Computed values

With r²SCAN, we obtain for Zr substituting for Ni in wolframite-type NiMoO4 (space group P2/c) (1 in 4) (remark: not the ground state) a substitution energy of -5.43 eV. Calculations on an In-for-Sn substitution (site 3 of 3) in BaSn3S4 (space group Pm, #6) (1/12 substitution) with SOGGA (remark: doubtful: it includes the strain energy of another functional's geometry) yield a substitution energy of 0.55 eV. With HSE06, we obtain for a Na-for-Rb substitution in RbH2SeI (space group Pmma, #51) (1/8 substitution) a substitution energy of 0.68 eV. With r²SCAN+rVV10, we obtain for a Cr-for-vanadium substitution in VSnS2Se2 (space group P-3m1, #164) (1/4 substitution) a substitution energy of 0.55 eV. Calculations on an In-for-Cd substitution (site 2 of 7) in ordered Mg0.125Cd0.875S0.5Se0.5 (space group P1, #1) (1/14 substitution) with mBEEF (remark: doubtful: it includes the strain energy of another functional's geometry) yield a substitution energy of 1.12 eV. With PBEsol, we obtain for Ge substituting for Ga (4-fold site) in Ca2AgGa3Al4 (space group C222) (1 in 9) (remark: doubtful: it relaxed to a cell whose proportions differ from the given one's by over 8%) a substitution energy of 0.15 eV. With PBEsol, we obtain for a Li-for-Pd substitution (site 2 of 4) in MgHf2Pd9 (space group P4/mmm, #123) (1/18 substitution) a substitution energy of 0.56 eV. Calculations on Pd substituting for Au in Zr2AuAl2 (space group P4/mbm) (1 in 8) with HSE06 (remark: doubtful: it includes the strain energy of another functional's geometry) yield a substitution energy of -0.56 eV. With HSE06, we obtain for a C-for-P substitution in Rh4SiP (space group R-3m, #166) (1/4 substitution) a substitution energy of 4.71 eV. Calculations on a Sn-for-Ga substitution (site 4 of 6) in Ga6N3As2Sb (space group Cm, #8) (1/18 substitution) with optPBE-vdW (remark: doubtful: it includes the strain energy of another functional's geometry) yield a substitution energy of 0.29 eV. Calculations on Si substituting for Sb in A15 V3Sb (space group Pm-3n) (1 in 8) with rev-vdW-DF2 (remark: doubtful: it includes the strain energy of another functional's geometry) yield a substitution energy of -1.25 eV. Calculations on an In-for-Ge substitution in Sr2Cu3Ga4Ge (space group P-4m2, #115) (1/4 substitution) with r²SCAN+rVV10 yield a substitution energy of 0.00 eV. With LDA, we obtain for a Ga-for-B substitution in Pd5Cu5B2 (space group F-43m, #216) (1/4 substitution) (remark: doubtful: it includes the strain energy of another functional's geometry) a substitution energy of 0.15 eV. Calculations on a Sb-for-Pb substitution (site 3 of 4) in ordered PbSe0.25Te0.75 (space group Pm, #6) (1/16 substitution) with r²SCAN+SOC yield a substitution energy of 1.33 eV. Calculations on a Pt-for-Pd substitution in PdAl (space group P2_13, #198) (1/16 substitution) with PET-OMat-S (machine-learned potential) yield a substitution energy of -0.37 eV. Calculations on a Bi-for-Si substitution (next to 1 Rh, 1 Si and 7 Y) in Y3RhSi3 (space group P-1, #2) (1/12 substitution) with r²SCAN+SOC (remark: doubtful: it includes the strain energy of another functional's geometry) yield a substitution energy of 0.69 eV. With r²SCAN, we obtain for a Sn-for-Si substitution (site 1 of 2) in La2PtAl6Si4 (space group R-3m, #166) (1/16 substitution) a substitution energy of 0.57 eV. Calculations on Ge substituting for Ga in AuZn4Ga (space group P4/mmm) (1 in 4) with PBEsol (remark: doubtful) yield a substitution energy of 0.34 eV. Calculations on a W-for-Ti substitution in ordered Zr0.2Ti0.8 (space group C2/m, #12) (1/24 substitution) with PBEsol yield a substitution energy of 0.53 eV. Calculations on a Pb-for-Al substitution (site 2 of 2) in SrAl2Te4 (space group P4/nbm, #125) (1/8 substitution) with LAK (remark: doubtful: it includes the strain energy of another functional's geometry) yield a substitution energy of 1.38 eV. With PBEsol, we obtain for a Cu-for-Rh substitution in ZrRh3B (space group Pm-3m, #221) (1/24 substitution) a substitution energy of 2.08 eV. Calculations on a B-for-Si substitution in Zn2SiO5 (space group Imm2, #44) (1/4 substitution) with PBEsol (remark: doubtful) yield a substitution energy of 2.93 eV. With r²SCAN+rVV10, we obtain for a Ba-for-La substitution (20-fold site) in LaCo4B (space group P6/mmm, #191) (1/6 substitution) (remark: doubtful: it includes the strain energy of another functional's geometry) a substitution energy of 1.51 eV. Calculations on a Ca-for-La substitution in La2Ir4GaSi3 (space group C222, #21) (1/6 substitution) with MACE-MPA-0 (machine-learned potential) yield a substitution energy of 0.65 eV.